With r2SCAN, we obtain for ZrWMo in Imma a volume of 18.4 Å³/atom. With r2SCAN, we obtain for GaIr2Y2 in Immm a volume of 20.1 Å³/atom. With r2SCAN, we obtain for Na7Sr8Mn8PdH48 in P1 a volume of 11.3 Å³/atom. With r2SCAN, we obtain for NaBC in P63/mmc a volume of 9.4 Å³/atom.